Relaxed structures from a DFT study of interstitial H near the interface of SiO2 on the polar faces of GaN

They can include metastable forms and reference structures, such as a clean host or a free molecule. Learned potentials proposed many of the starting structures, and made any amorphous part.

A periodic cell (Ga79H7N75O73Si33, charge +1), relaxed in HSE06:
267
Lattice="11.4786 0 0 -0.4415 11.4701 0 0.483 -0.349 25.1699" pbc="T T T"
N 2.316 8.866 0.448
N 8.47 7.221 0.517
N 4.607 11.134 0.612
N 9.395 4.198 0.709
N 3.24 5.75 0.72
N 0.133 6.494 0.728
N 5.424 8.034 0.694
N 6.262 4.899 0.752
N 10.722 9.58 0.835
N 1.901 0.474 0.865
N 10.327 1.205 0.914
N 7.211 1.942 0.907
N 1.027 3.482 0.856
N 7.732 10.373 0.859
N 4.127 2.738 0.977
Ga 4.087 9.37 1.216
Ga 8.028 5.449 1.263
Ga 1.897 7.079 1.261
Ga 10.268 7.751 1.251
Ga 7.212 8.566 1.325
Ga 1.042 10.103 1.321
Ga 6.769 0.131 1.389
Ga 3.733 0.899 1.352
Ga 8.991 2.446 1.437
Ga 2.78 4.013 1.434
Ga 11.139 4.752 1.36
Ga 5.014 6.223 1.366
Ga 0.576 1.719 1.502
Ga 5.897 3.203 1.526
Ga 9.468 10.907 1.493
N 1.921 7.063 3.246
N 10.269 7.791 3.245
N 4.112 9.335 3.223
N 3.697 0.904 3.339
N 11.166 4.734 3.321
N 8.079 5.508 3.259
N 5.008 6.275 3.311
N 7.209 8.551 3.283
N 1.04 10.085 3.286
N 6.771 0.136 3.355
N 0.599 1.692 3.426
N 8.971 2.447 3.393
N 5.891 3.205 3.442
N 2.786 3.994 3.371
N 9.434 10.861 3.42
Ga 3.24 5.789 3.934
Ga 0.143 6.536 3.881
Ga 8.525 7.274 3.927
Ga 5.434 8.067 3.915
Ga 2.37 8.832 3.92
Ga 10.758 9.557 3.935
Ga 1.929 0.393 3.957
Ga 10.307 1.181 4.023
Ga 7.212 1.914 4.009
Ga 4.106 2.695 3.989
Ga 1.02 3.487 3.991
Ga 9.395 4.248 3.95
Ga 6.333 5.013 3.968
Ga 7.655 10.329 3.967
Ga 4.564 11.094 3.956
N 1.917 0.397 5.919
N 4.108 2.706 5.944
N 1.026 3.472 5.931
N 9.398 4.24 5.906
N 6.325 5.014 5.921
N 3.264 5.781 5.884
N 0.159 6.531 5.856
N 8.531 7.282 5.901
N 5.452 8.067 5.898
N 2.378 8.842 5.89
N 10.766 9.574 5.893
N 7.661 10.331 5.932
N 4.572 11.101 5.93
N 10.312 1.167 5.979
N 7.204 1.925 5.954
Ga 3.678 0.909 6.53
Ga 8.971 2.452 6.539
Ga 5.886 3.228 6.54
Ga 2.788 4.013 6.524
Ga 11.17 4.747 6.499
Ga 1.935 7.048 6.478
Ga 10.309 7.8 6.495
Ga 1.036 10.092 6.545
Ga 6.784 0.137 6.562
Ga 0.615 1.682 6.558
Ga 8.08 5.501 6.557
Ga 5.015 6.291 6.56
Ga 7.214 8.556 6.559
Ga 4.138 9.323 6.565
Ga 9.434 10.827 6.551
N 11.163 4.731 8.447
N 1.966 7.051 8.409
N 10.32 7.803 8.445
N 6.799 0.14 8.529
N 3.673 0.922 8.488
N 0.63 1.681 8.542
N 8.961 2.436 8.483
N 5.879 3.24 8.498
N 2.771 4.038 8.468
N 8.07 5.477 8.523
N 5.036 6.303 8.54
N 7.242 8.548 8.548
N 1.032 10.1 8.526
N 9.447 10.811 8.519
N 4.157 9.328 8.562
Ga 10.295 1.157 9.046
Ga 4.083 2.746 9.039
Ga 0.201 6.527 8.97
Ga 7.192 1.954 9.116
Ga 1.026 3.509 9.106
Ga 9.413 4.205 9.115
Ga 8.583 7.248 9.075
Ga 2.344 8.803 9.101
Ga 4.574 11.157 9.096
Ga 1.948 0.389 9.17
Ga 6.298 5 9.218
Ga 3.261 5.798 9.154
Ga 5.504 8.052 9.215
Ga 10.768 9.542 9.19
Ga 7.688 10.33 9.192
N 0.289 6.509 10.838
N 4.018 2.79 10.929
N 10.306 1.154 10.965
N 8.699 7.109 11.034
N 7.152 2.001 11.08
N 0.971 3.506 11.124
N 9.413 4.167 11.07
N 3.289 5.808 11.08
N 2.333 8.824 11.051
N 7.711 10.404 11.149
N 4.54 11.2 11.078
N 6.245 4.994 11.247
N 10.789 9.471 11.213
N 1.96 0.416 11.269
H 8.083 7.858 11.307
N 5.454 8.13 11.295
Ga 0.559 1.685 11.443
Ga 4.045 9.408 11.414
Ga 11.143 4.86 11.581
Ga 6.773 0.261 11.713
Ga 3.761 1.085 11.713
Ga 8.973 2.39 11.688
Ga 5.739 3.162 11.702
Ga 10.463 7.592 11.665
Ga 9.522 10.855 11.746
Ga 2.77 4.051 11.755
Ga 8.061 5.388 11.751
Ga 1.939 7.014 11.759
Ga 1.06 10.047 11.907
Ga 4.941 6.3 11.99
Ga 6.772 9.129 12.276
O 10.66 6.066 13.042
O 4.935 2.006 13.177
H 2.762 3.955 13.283
H 1.719 6.935 13.271
O 6.089 10.768 13.287
O 10.611 -0.087 13.38
O 8.787 1.842 13.402
O 8.213 5.34 13.535
O 1.43 9.703 13.633
O 4.775 6.417 13.806
O 7.505 8.851 13.913
Si 9.633 5.585 14.232
Si 9.644 0.819 14.316
Si 6.974 10.237 14.613
Si 4.947 2.405 14.788
O 6.047 3.609 14.862
O 10.157 4.218 14.889
O 8.583 -0.205 15.012
O 3.11 8.066 14.963
Si 2.292 9.462 14.956
O 3.401 10.659 14.996
Si 3.892 6.66 15.144
O 3.494 2.887 15.291
O 2.798 5.448 15.305
O 9.633 6.793 15.302
O 10.525 1.651 15.387
O 5.41 1.142 15.674
O 0.966 3.44 15.659
O 5.879 10.132 15.78
Si 10.868 3.157 15.884
Si 2.468 3.984 15.918
O 7.36 5.806 16.015
Si 4.577 11.074 16.025
Si 6.76 4.286 16.161
O 1.413 9.538 16.288
Si 8.501 6.907 16.441
O 4.753 6.747 16.551
O 7.878 3.259 16.689
O 8.144 8.482 16.664
O 10.415 9.871 16.892
O 5.599 4.407 17.283
O 10.32 3.299 17.418
O 2.603 4.072 17.502
Si 0.415 9.59 17.528
Si 8.951 9.607 17.531
O 4.092 10.873 17.536
O 8.002 10.897 17.723
Si 5.243 5.887 17.863
O 9.087 6.438 17.869
Si 8.801 3.154 18.027
O 0.47 8.172 18.324
O 0.848 10.801 18.531
O 6.58 6.369 18.689
O 8.546 1.77 18.801
Si 2.699 4.834 18.909
O 4.035 5.757 18.918
Si 7.949 0.285 19.017
O 9.31 9.154 19.041
Si 4.811 -0.16 19.073
O 8.354 4.316 19.073
Si 8.118 5.923 19.064
O 6.36 0.269 19.162
O 1.421 5.793 19.152
O 3.947 1.177 19.345
Si 0.959 7.281 19.588
O 2.806 3.64 19.97
O 3.976 10.045 20.024
Si 1.139 -0.165 20.073
O 2.25 8.005 20.232
O 1.597 1.364 20.336
Si 3.058 2.098 20.341
Si 9.376 10.077 20.38
O 8.095 11.056 20.361
O 8.587 6.574 20.456
O 10.637 11.076 20.484
O 11.21 7.11 20.652
Si 2.825 9.342 20.938
O 1.611 10.402 21.043
Si 9.746 7.336 21.294
O 9.442 8.918 21.485
O 3.901 2.216 21.713
O 5.354 0.076 22.336
O 3.228 8.916 22.456
Si 4.819 1.502 22.817
O 9.645 6.747 22.823
O 5.725 8.979 23.416
O 4.95 4.521 23.492
O 1.129 7.654 23.538
O 9.799 2.241 23.628
O 6.029 2.268 23.582
O 11.074 4.604 23.553
O 2.349 5.054 23.569
O 8.378 4.424 23.652
O 6.976 6.578 23.664
O 7.799 -0.238 23.823
O 1.136 1.186 23.753
O 4.277 6.94 23.822
Si 2.304 8.7 23.789
Ga 5.612 10.722 23.77
O 9.918 10.658 23.845
Ga 0.783 5.901 23.932
Si 8.53 7.057 23.948
O 8.319 8.643 23.852
O 1.672 10.204 23.889
O 3.714 1.034 23.978
Ga 6.616 4.024 23.965
Ga 10.868 0.899 24.105
Si 9.807 3.779 24.053
Si 3.796 5.404 24.09
Si 5.744 7.579 24.092
Si 2.328 0.28 24.277
Si 8.453 10.176 24.259
H 1.52 3.074 25.005
H 11.151 9.353 24.99
H 7.667 1.557 25.052
H 4.698 2.405 25.133

A periodic cell (Ga79H7N75O73Si33, charge +1), relaxed in HSE06:
267
Lattice="11.4786 0 0 -0.4415 11.4701 0 0.483 -0.349 25.1699" pbc="T T T"
N 2.307 8.862 0.448
N 8.46 7.219 0.52
N 4.595 11.128 0.614
N 9.383 4.2 0.711
N 3.226 5.748 0.725
N 0.121 6.495 0.728
N 5.414 8.026 0.7
N 6.249 4.896 0.754
N 10.712 9.576 0.836
N 1.891 0.472 0.854
N 10.314 1.203 0.916
N 7.197 1.94 0.909
N 1.011 3.483 0.858
N 7.722 10.366 0.861
N 4.111 2.735 0.973
Ga 4.075 9.362 1.22
Ga 8.014 5.447 1.267
Ga 1.883 7.076 1.268
Ga 10.256 7.748 1.256
Ga 7.2 8.56 1.33
Ga 1.032 10.101 1.317
Ga 6.758 0.127 1.388
Ga 3.72 0.896 1.351
Ga 8.978 2.447 1.436
Ga 2.765 4.01 1.436
Ga 11.124 4.754 1.365
Ga 5 6.217 1.375
Ga 0.566 1.717 1.496
Ga 5.879 3.201 1.527
Ga 9.457 10.903 1.496
N 4.093 9.327 3.226
N 3.679 0.9 3.335
N 11.146 4.737 3.327
N 8.058 5.509 3.264
N 4.987 6.269 3.32
N 1.898 7.058 3.257
N 10.25 7.785 3.251
N 7.19 8.547 3.288
N 1.024 10.079 3.283
N 6.752 0.132 3.353
N 0.586 1.69 3.42
N 8.953 2.452 3.392
N 5.867 3.205 3.443
N 2.768 3.991 3.373
N 9.42 10.856 3.424
Ga 3.216 5.783 3.945
Ga 0.12 6.535 3.901
Ga 8.506 7.272 3.936
Ga 5.414 8.061 3.92
Ga 2.35 8.826 3.928
Ga 10.746 9.548 3.939
Ga 1.912 0.386 3.956
Ga 10.291 1.185 4.011
Ga 7.192 1.914 3.999
Ga 4.083 2.689 3.993
Ga 1 3.487 3.989
Ga 9.374 4.254 3.96
Ga 6.315 5.01 3.978
Ga 7.637 10.326 3.964
Ga 4.542 11.088 3.952
N 1.896 0.383 5.915
N 7.176 1.927 5.939
N 4.078 2.696 5.949
N 0.999 3.472 5.925
N 9.37 4.255 5.919
N 6.305 5.011 5.934
N 3.23 5.772 5.899
N 0.124 6.531 5.884
N 8.503 7.284 5.91
N 5.429 8.056 5.904
N 2.356 8.832 5.899
N 10.753 9.556 5.899
N 7.639 10.331 5.931
N 4.543 11.089 5.923
N 10.291 1.177 5.963
Ga 6.75 0.141 6.536
Ga 3.652 0.895 6.54
Ga 0.602 1.681 6.545
Ga 8.941 2.459 6.522
Ga 5.856 3.222 6.538
Ga 2.754 3.999 6.539
Ga 11.149 4.739 6.519
Ga 1.904 7.043 6.498
Ga 10.267 7.796 6.535
Ga 9.43 10.831 6.512
Ga 8.053 5.516 6.589
Ga 4.984 6.279 6.565
Ga 7.189 8.554 6.562
Ga 4.116 9.311 6.569
Ga 1.019 10.083 6.563
N 1.921 7.045 8.433
N 6.756 0.153 8.498
N 3.647 0.892 8.498
N 0.623 1.674 8.509
N 8.925 2.453 8.459
N 5.842 3.228 8.492
N 2.726 4.008 8.485
N 11.142 4.718 8.472
N 4.991 6.278 8.545
N 10.246 7.798 8.506
N 1.021 10.085 8.549
N 9.461 10.824 8.466
N 8.03 5.513 8.571
N 7.2 8.579 8.555
N 4.138 9.303 8.565
Ga 10.29 1.183 8.986
Ga 4.05 2.719 9.042
Ga 0.151 6.523 8.994
Ga 7.163 1.954 9.104
Ga 9.379 4.217 9.108
Ga 2.338 8.791 9.137
Ga 7.69 10.39 9.064
Ga 4.548 11.125 9.106
Ga 1.912 0.39 9.203
Ga 0.984 3.466 9.16
Ga 6.256 4.976 9.22
Ga 3.207 5.769 9.152
Ga 8.493 7.292 9.205
Ga 5.474 8.023 9.21
Ga 10.751 9.542 9.191
N 10.283 1.205 10.868
N 3.984 2.737 10.931
N 0.199 6.527 10.863
N 7.823 10.572 11.024
N 7.127 1.958 11.061
N 9.378 4.17 11.062
N 3.183 5.739 11.08
N 2.384 8.788 11.09
N 4.54 11.133 11.093
N 0.905 3.442 11.194
N 6.202 4.929 11.247
N 8.475 7.233 11.214
N 10.791 9.475 11.246
N 1.933 0.394 11.275
N 5.456 7.988 11.289
H 7.66 9.613 11.281
Ga 4.13 9.333 11.499
Ga 8.938 2.378 11.633
Ga 11.112 4.846 11.601
Ga 6.771 0.192 11.694
Ga 3.744 1.028 11.714
Ga 0.475 1.6 11.668
Ga 5.708 3.095 11.71
Ga 8.03 5.342 11.729
Ga 10.333 7.593 11.686
Ga 9.631 10.952 11.669
Ga 2.709 3.97 11.77
Ga 1.873 6.996 11.772
Ga 4.829 6.172 11.946
Ga 1.106 10.021 11.918
Ga 7.082 7.989 12.301
O 10.613 6.052 13.051
O 10.96 0.336 13.182
O 4.898 2.033 13.196
H 2.773 3.919 13.298
H 1.677 6.914 13.288
O 8.899 1.945 13.392
O 6.179 11.149 13.381
O 8.134 5.487 13.53
O 1.49 9.755 13.659
O 4.864 6.422 13.769
O 7.482 8.889 13.763
Si 9.813 0.927 14.235
Si 9.577 5.615 14.239
Si 7.076 10.338 14.423
O 8.486 11.117 14.721
Si 4.945 2.417 14.805
O 6.046 3.628 14.884
O 10.062 4.234 14.897
O 3.181 8.062 14.891
Si 2.387 9.472 14.952
O 3.545 10.619 14.982
Si 3.963 6.667 15.109
O 3.485 2.894 15.313
O 2.866 5.466 15.257
O 9.637 6.821 15.308
O 10.57 1.702 15.428
O 0.946 3.562 15.614
O 5.423 1.182 15.715
O 6.102 10.237 15.714
Si 10.864 3.233 15.889
Si 2.476 4.028 15.893
O 7.402 5.796 16.045
Si 4.732 11.071 15.992
Si 6.772 4.283 16.185
O 1.526 9.52 16.299
O 4.816 6.767 16.517
Si 8.531 6.915 16.476
O 7.881 3.247 16.715
O 8.185 8.488 16.686
O 10.498 9.83 16.855
O 5.615 4.427 17.307
O 10.334 3.373 17.426
O 2.58 4.141 17.474
Si 0.491 9.558 17.514
Si 9.028 9.62 17.509
O 4.253 10.798 17.502
O 8.12 10.944 17.685
Si 5.274 5.922 17.854
O 9.127 6.44 17.894
Si 8.822 3.182 18.043
O 0.528 8.14 18.31
O 0.903 10.772 18.52
O 6.607 6.404 18.686
O 8.612 1.792 18.814
Si 2.737 4.854 18.898
O 4.047 5.817 18.886
Si 4.903 -0.201 19.04
Si 8.033 0.297 18.995
O 9.392 9.178 19.024
O 6.444 0.256 19.15
O 8.352 4.333 19.089
Si 8.136 5.941 19.081
O 1.454 5.78 19.221
O 4.016 1.13 19.295
Si 0.992 7.28 19.607
O 2.927 3.627 19.905
Si 1.208 -0.157 20.05
O 4.053 10.015 20.008
O 2.271 8.028 20.245
O 1.656 1.384 20.258
Si 3.137 2.079 20.278
O 8.173 11.07 20.341
Si 9.448 10.089 20.371
O 8.6 6.595 20.47
O 10.716 11.076 20.491
O 11.23 7.122 20.657
Si 2.884 9.355 20.937
O 1.707 10.455 21.033
Si 9.769 7.349 21.305
O 9.477 8.934 21.482
O 3.948 2.192 21.667
O 5.357 0.055 22.343
O 3.25 8.922 22.465
Si 4.827 1.488 22.807
O 9.655 6.755 22.831
O 5.731 8.969 23.425
O 4.937 4.506 23.503
O 1.138 7.649 23.526
O 9.789 2.241 23.632
O 6.031 2.259 23.578
O 11.066 4.602 23.556
O 2.341 5.047 23.573
O 1.123 1.183 23.747
O 8.37 4.425 23.651
O 6.975 6.573 23.667
O 7.792 -0.241 23.831
O 4.275 6.93 23.823
O 8.319 8.641 23.846
Si 2.306 8.699 23.784
Ga 5.607 10.71 23.781
O 9.911 10.656 23.849
Ga 0.777 5.901 23.933
Si 8.529 7.056 23.95
O 1.667 10.201 23.879
O 3.701 1.041 23.955
Ga 6.609 4.016 23.966
Ga 10.857 0.897 24.107
Si 9.798 3.779 24.055
Si 3.787 5.397 24.097
Si 5.74 7.569 24.098
Si 2.32 0.279 24.264
Si 8.447 10.172 24.262
H 1.504 3.082 25.006
H 11.138 9.349 24.991
H 7.651 1.556 25.055
H 4.678 2.403 25.128

A periodic cell (Ga79H7N75O73Si33, charge -1), relaxed in HSE06:
267
Lattice="11.4786 0 0 -0.4415 11.4701 0 0.483 -0.349 25.1699" pbc="T T T"
N 2.29 8.884 0.434
N 8.448 7.245 0.503
N 4.582 11.149 0.601
N 9.367 4.222 0.693
N 6.235 4.918 0.736
N 3.21 5.77 0.713
N 0.105 6.517 0.714
N 5.4 8.047 0.687
N 1.879 0.499 0.844
N 0.998 3.509 0.844
N 10.7 9.603 0.818
N 7.708 10.386 0.834
N 10.3 1.227 0.9
N 7.183 1.962 0.889
N 4.097 2.761 0.958
Ga 4.061 9.384 1.218
Ga 3.709 0.922 1.349
Ga 8 5.472 1.261
Ga 1.867 7.098 1.264
Ga 10.243 7.775 1.252
Ga 7.186 8.583 1.324
Ga 1.017 10.127 1.317
Ga 6.747 0.15 1.38
Ga 8.962 2.471 1.431
Ga 2.75 4.034 1.437
Ga 11.108 4.777 1.36
Ga 4.984 6.238 1.37
Ga 0.551 1.744 1.491
Ga 5.866 3.224 1.519
Ga 9.441 10.926 1.484
N 8.044 5.539 3.244
N 1.883 7.087 3.237
N 10.236 7.817 3.232
N 4.076 9.357 3.211
N 6.737 0.162 3.332
N 3.668 0.932 3.32
N 11.131 4.766 3.309
N 4.97 6.296 3.305
N 7.174 8.576 3.268
N 1.01 10.109 3.271
N 0.57 1.722 3.405
N 8.936 2.483 3.376
N 5.855 3.234 3.426
N 2.752 4.021 3.365
N 9.402 10.887 3.401
Ga 0.105 6.565 3.899
Ga 8.493 7.303 3.933
Ga 5.399 8.089 3.92
Ga 2.334 8.851 3.928
Ga 10.726 9.582 3.939
Ga 1.899 0.42 3.952
Ga 10.273 1.214 4.009
Ga 7.176 1.942 4.002
Ga 4.072 2.722 3.997
Ga 0.983 3.519 3.994
Ga 9.361 4.285 3.959
Ga 6.301 5.04 3.977
Ga 3.199 5.816 3.951
Ga 7.619 10.356 3.962
Ga 4.53 11.119 3.954
N 1.886 0.427 5.892
N 10.271 1.21 5.943
N 7.16 1.958 5.93
N 4.069 2.737 5.938
N 0.981 3.511 5.918
N 9.359 4.293 5.902
N 6.29 5.047 5.916
N 3.209 5.813 5.891
N 0.111 6.567 5.858
N 8.492 7.321 5.885
N 5.41 8.089 5.884
N 2.336 8.858 5.881
N 10.732 9.6 5.881
N 7.615 10.365 5.905
N 4.531 11.129 5.91
Ga 3.64 0.936 6.544
Ga 0.58 1.713 6.545
Ga 8.926 2.499 6.524
Ga 2.739 4.038 6.545
Ga 11.135 4.788 6.538
Ga 1.874 7.075 6.525
Ga 10.26 7.831 6.536
Ga 1.007 10.125 6.548
Ga 9.396 10.867 6.522
Ga 6.741 0.172 6.561
Ga 5.85 3.262 6.553
Ga 8.04 5.556 6.59
Ga 4.968 6.313 6.573
Ga 7.174 8.589 6.563
Ga 4.096 9.349 6.567
N 8.907 2.502 8.44
N 6.749 0.185 8.51
N 3.639 0.948 8.487
N 0.595 1.704 8.486
N 5.844 3.278 8.495
N 2.716 4.051 8.471
N 11.133 4.776 8.472
N 8.024 5.559 8.539
N 4.971 6.31 8.53
N 1.877 7.076 8.454
N 10.25 7.848 8.471
N 7.178 8.602 8.516
N 4.109 9.353 8.532
N 1.019 10.142 8.498
N 9.407 10.869 8.453
Ga 10.254 1.224 8.99
Ga 4.047 2.775 9.048
Ga 7.16 1.993 9.128
Ga 9.366 4.267 9.123
Ga 0.103 6.576 9.104
Ga 2.307 8.834 9.129
Ga 4.533 11.171 9.114
Ga 1.9 0.436 9.2
Ga 0.969 3.5 9.151
Ga 6.266 5.035 9.247
Ga 3.189 5.814 9.176
Ga 8.507 7.337 9.203
Ga 5.445 8.066 9.199
Ga 10.74 9.611 9.153
Ga 7.66 10.384 9.15
N 10.22 1.258 10.864
N 4 2.809 10.926
N 9.35 4.244 11.036
N 0.095 6.589 10.987
N 7.123 1.998 11.076
N 0.917 3.449 11.117
N 3.186 5.809 11.092
N 8.487 7.339 11.138
N 2.337 8.835 11.065
N 10.799 9.639 11.092
N 7.724 10.417 11.095
N 4.523 11.186 11.092
N 1.939 0.456 11.249
N 5.446 8.091 11.208
N 6.231 5.012 11.266
Ga 4.088 9.376 11.451
Ga 0.442 1.623 11.632
Ga 11.112 4.823 11.646
Ga 9.536 10.974 11.613
Ga 6.787 0.2 11.688
Ga 3.745 1.098 11.71
Ga 8.921 2.474 11.67
Ga 5.722 3.171 11.71
Ga 2.693 4.031 11.758
Ga 8.068 5.526 11.763
Ga 1.823 7.036 11.801
Ga 10.299 7.836 11.823
Ga 4.883 6.302 11.944
Ga 7.249 8.653 11.854
Ga 1.063 10.087 11.875
O 10.964 0.322 13.132
O 4.858 2.078 13.187
H 2.7 3.93 13.284
H 1.725 6.999 13.321
O 6.638 -0.071 13.439
O 8.999 2.011 13.427
O 11.112 5.18 13.411
H 10.333 7.984 13.352
O 8.429 5.323 13.509
O 7.277 8.977 13.645
O 1.506 9.784 13.611
O 4.754 6.341 13.776
Si 9.853 0.904 14.224
Si 9.812 5.314 14.324
Si 7.042 10.402 14.368
O 8.495 11.11 14.692
Si 4.92 2.425 14.795
O 6.081 3.576 14.899
O 3.158 8.059 14.937
Si 2.374 9.472 14.911
O 3.542 10.608 14.944
Si 3.903 6.636 15.115
O 3.457 2.925 15.277
O 9.851 4.061 15.34
O 2.762 5.477 15.331
O 9.807 6.625 15.316
O 10.635 1.554 15.481
O 5.337 1.196 15.744
O 6.102 10.288 15.701
O 0.9 3.489 15.775
Si 2.431 4.006 15.916
O 7.458 5.702 16.038
Si 4.708 11.072 15.964
Si 10.845 3.053 16.073
Si 6.815 4.203 16.206
O 1.505 9.545 16.262
Si 8.648 6.777 16.414
O 4.791 6.715 16.518
O 8.281 8.361 16.619
O 7.835 3.123 16.835
O 10.493 9.832 16.872
O 5.631 4.382 17.304
O 2.661 4.059 17.494
Si 9.021 9.528 17.477
Si 0.495 9.558 17.487
O 4.197 10.766 17.47
O 10.339 3.062 17.636
O 8.078 10.832 17.704
Si 5.286 5.874 17.835
O 9.162 6.332 17.889
Si 8.784 3.044 18.149
O 0.547 8.144 18.305
O 0.924 10.766 18.5
O 6.624 6.349 18.674
O 8.498 1.677 18.944
Si 2.761 4.817 18.89
O 4.079 5.765 18.907
Si 4.832 -0.247 19.006
Si 7.968 0.163 19.019
O 9.376 9.076 19
Si 8.148 5.869 19.063
O 6.383 0.126 19.168
O 8.354 4.258 19.152
O 1.467 5.752 19.151
O 3.985 1.112 19.273
Si 0.989 7.235 19.573
O 2.876 3.606 19.934
Si 1.167 -0.192 20.028
O 3.952 9.994 19.99
O 1.646 1.333 20.288
Si 3.114 2.054 20.269
O 2.257 7.954 20.268
Si 9.433 10.007 20.329
O 8.104 10.909 20.355
O 10.653 11.063 20.401
O 8.6 6.548 20.456
O 11.233 7.032 20.625
Si 2.818 9.313 20.934
O 1.598 10.367 21.031
Si 9.779 7.289 21.279
O 9.544 8.88 21.462
O 3.95 2.179 21.644
O 5.336 0.05 22.344
O 3.221 8.921 22.464
Si 4.822 1.492 22.794
O 9.648 6.736 22.823
O 5.726 8.98 23.41
O 4.912 4.502 23.502
O 11.059 4.61 23.543
O 1.103 7.678 23.527
O 6.03 2.266 23.552
O 9.781 2.258 23.611
O 8.353 4.425 23.629
O 2.325 5.081 23.556
O 1.113 1.208 23.734
O 6.972 6.592 23.656
O 7.78 -0.226 23.805
O 4.277 6.936 23.805
Si 2.278 8.723 23.785
O 8.327 8.663 23.806
Ga 5.596 10.718 23.783
O 9.901 10.681 23.824
O 3.688 1.07 23.945
Ga 0.756 5.922 23.928
Si 8.525 7.079 23.933
O 1.657 10.231 23.867
Si 9.784 3.794 24.042
Ga 6.593 4.026 23.957
Ga 10.848 0.92 24.099
Si 3.772 5.412 24.09
Si 5.734 7.583 24.09
Si 8.438 10.192 24.238
Si 2.309 0.307 24.259
H 7.637 1.579 25.036
H 1.492 3.108 24.992
H 11.128 9.373 24.974
H 4.652 2.43 25.114
